First-principles data

Hacac adsorbed on Ru(0001), Hacac: acetylacetone (enol) by detailed balance with unit sticking on rev-vdW-DF2 (remark: this method missed its lab check on binding energies) => log10 of the desorption rate constant in s⁻¹ at 200 °C 0.7, log10 of the desorption rate constant in s⁻¹ at 300 °C 4.0, log10 of the desorption rate constant in s⁻¹ at 400 °C 6.2
CH$_{3}$NH$_{2}$/Mo(321) by detailed balance with unit sticking on optB88-vdW//rev-vdW-DF2 (remark: the same calculation in rev-vdW-DF2 missed its lab check on binding energies) => log10 of the desorption rate constant in s⁻¹ at 200 °C 2.3, log10 of the desorption rate constant in s⁻¹ at 300 °C 4.7, log10 of the desorption rate constant in s⁻¹ at 400 °C 6.3